Calculated properties

With r2SCAN + SOC, we obtain for NaLiSr2Br6 [R3, no. 146] a valence spin splitting of 0.00 meV and a conduction spin splitting of 0.00 meV.